1. Sc2ZrO5 (Cmc2_1, orthorhombic): hybrid DFT (HSE06) lattice thermal conductivity along a at 300 K by the Boltzmann equation in HSE06 13.86 W/(m K), lattice thermal conductivity along b at 300 K by the Boltzmann equation in HSE06 10.71 W/(m K), lattice thermal conductivity along c at 300 K by the Boltzmann equation in HSE06 14.58 W/(m K), free path beyond which half of the heat is carried at 300 K by the Boltzmann equation in HSE06 81.0 nm, mean lattice thermal conductivity with one isotope of each element at 300 K by the Boltzmann equation in HSE06 13.12 W/(m K), share of the heat-carrying phonons' scattering that is by four-phonon collisions at 300 K by the Boltzmann equation in HSE06 5.8 %
2. zinc-blende beryllium selenide (F-43m, cubic), temperature: 300: Boltzmann equation in PBEsol mean lattice thermal conductivity at 300 K by the Boltzmann equation in PBEsol 110.18 W/(m K), lattice thermal conductivity in its worst direction at 300 K by the Boltzmann equation in PBEsol 110.18 W/(m K), ratio of the best direction's lattice thermal conductivity to the worst's at 300 K by the Boltzmann equation in PBEsol 1.00, mean width of the phonons, as a share of their frequency, at 300 K by the Boltzmann equation in PBEsol 0.15 %, share of the lattice thermal conductivity that is tunnelling between modes at 300 K by the Boltzmann equation in PBEsol 0.33 %
3. (110) Ca3Al2Ge3O12 garnet surface: DFT (r2SCAN) ionization potential 6.06 eV
4. calcium dialuminate (C2/c, monoclinic), temperature: 300, mass of: Ca, mass: 137.0: Boltzmann equation in the hybrid HSE06, with Ca's mass set to 137 share of the lattice thermal conductivity that is tunnelling between modes at 300 K by the Boltzmann equation in HSE06, with one element's mass changed 7.96 %, share of the heat-carrying phonons' scattering that is by four-phonon collisions at 300 K by the Boltzmann equation in HSE06, with one element's mass changed 5.8 %, free path beyond which half of the heat is carried at 300 K by the Boltzmann equation in HSE06, with one element's mass changed 35.3 nm, lattice thermal conductivity along a at 300 K by the Boltzmann equation in HSE06, with one element's mass changed 6.27 W/(m K), lattice thermal conductivity along b at 300 K by the Boltzmann equation in HSE06, with one element's mass changed 6.54 W/(m K), lattice thermal conductivity along c at 300 K by the Boltzmann equation in HSE06, with one element's mass changed 8.95 W/(m K)
5. Sc3Fe (Cmcm, orthorhombic): DFT (r2SCAN) width of the hyperbolic range of photon energy 0.00 eV, chroma C* 2, lightness L* 79, redness a* 0.00, yellowness b* 2, least plasma energy over polarisations 1.27 eV
6. CrAl7 (Fm-3m, cubic): DFT (r2SCAN) shear modulus 49 GPa, Young's modulus 126 GPa
7. Mg4ZnSe5 (R3m, rhombohedral): r²SCAN+rVV10 calculated band gap 2.54 eV
8. ZrFe4Si2 (Pnnm, orthorhombic): DFT (r2SCAN) formation energy -0.41 eV/atom
9. YAlTeO6 (P-31c, trigonal): DFT (r2SCAN) density 5.30 g/cm³, energy above competing phases -14 meV/atom, cohesive energy 5.60 eV/atom
10. Ag2HgSnSeS3 (Cm): hybrid DFT (HSE06) calculated band gap 0.81 eV
11. Nb6PdPt (Pm-3, cubic): DFT (r2SCAN) magnetic moment 0.00 μB/atom
12. (103) niobium arsenide surface (I4_1md, tetragonal): r²SCAN+rVV10 surface energy 2.24 J/m2
13. Sr2Al6O11 (Pnnm): DFT (r2SCAN) bulk modulus 123 GPa
14. V2Ru3Si (P-3m1, trigonal): DFT (r2SCAN) shear modulus 132 GPa, Young's modulus 340 GPa
15. CaTi2SnO6 (Amm2, orthorhombic): DFT (r2SCAN) magnetic moment 0.00 μB/atom
16. (001) Y6Ir5 surface (C2/m, monoclinic): r²SCAN+rVV10 surface energy 1.34 J/m2